First-principles data

Q: What does r2SCAN+rVV10//rev-vdW-DF2 give for Rh(cyclo[C(CHCH$_3$)CHCHCHCH])(cod)* → Rh(cod)* + cyclo[C(CHCH$_3$)CHCHCHCH]* on Rh(111) (cod: 1,5-cyclooctadiene) (remark: the same calculation in rev-vdW-DF2 missed its lab check; the slab's lower magnetic state isn't used)?
A: The E$_{TS}$ − E$_{IS}$, with the adsorbed reactant as initial state is 0.04 eV.

Q: What does RPBE//rev-vdW-DF2 give for CH$_3$C(O)CHC(CH$_2$)O* → CH$_3$CCHC(CH$_2$)O* + O* on Ni/Si-terminated NiSi(111) (remark: the barrier may be far too high, as the path may not begin at the reactant's lowest pose)?
A: The E$_{TS}$ − E$_{IS}$, with the adsorbed reactant as initial state is 0.93 eV.

Task: estimate the r2SCAN+rVV10//rev-vdW-DF2 result for SiH$_3$OCH(CH$_2$N(CH$_3$)$_2$)(CH$_3$)* → SiH$_2$OCH(CH$_2$N(CH$_3$)$_2$)(CH$_3$)* + H* on the Cu(111) surface (remark: the same calculation in rev-vdW-DF2 missed its lab check; it probably has a faster way to split; DFT didn't follow the whole path; the top lies below the separated reactants or products).
Answer: E$_{TS}$ − E$_{IS}$, with the adsorbed reactant as initial state -0.22 eV and transition-state energy relative to the gas-phase reactant -0.99 eV

Q: What does optB88-vdW//rev-vdW-DF2 give for the dissociation of adsorbed MoO$_2$Br$_2$ into adsorbed MoOBr$_2$ and O on H-precovered Mo(110) (5.3 H atoms per nm²) (1.12 nm² of surface per periodic cell) (remark: the same calculation in rev-vdW-DF2 missed its lab check on clean surfaces' barriers; it may split as it lands; the barrier may be too high, as the path starts above the reactants' lowest state)?
A: The E$_{TS}$ − E$_{IS}$, with the adsorbed reactant as initial state is 0.60 eV.

Q: What does r2SCAN+rVV10//rev-vdW-DF2 give for the reaction chain-C6* → CCCC* + C2* on Al-terminated θ-CuAl2(001) (chain-C6: a chain of bare carbon atoms) (remark: the same calculation in rev-vdW-DF2 missed its lab check; the surface itself rearranges)?
A: The E$_{TS}$ − E$_{IS}$, with the adsorbed reactant as initial state is 1.48 eV.

Q: What does RPBE//rev-vdW-DF2 give for the reaction BH* → B* + H* on Ir(211) precovered with 14.6 F per nm² (1.09 nm² cell) (remark: the layer rearranges into a higher form than its reference, and a lower one may exist; the layer has a lower arrangement that the search missed; the layer rearranges into a lower form than its reference; the top lies below the separated reactants or products)?
A: The E$_{TS}$ − E$_{IS}$, with the adsorbed reactant as initial state is 0.07 eV.

Q: What does RPBE//rev-vdW-DF2 give for *Ta(NH$_2$)F$_2$ → *Ta(HF)(NH)F on ε-TaN(10-11) (N-terminated)?
A: The E$_{TS}$ − E$_{IS}$, with the adsorbed reactant as initial state is 2.01 eV.

Q: What does optB88-vdW//rev-vdW-DF2 give for the reaction SiFI* → SiI* + F* on Si-terminated ZrSi2(021) (axes c < a < b) (remark: the same calculation in rev-vdW-DF2 missed its lab check)?
A: The E$_{TS}$ − E$_{IS}$, with the adsorbed reactant as initial state is 0.58 eV.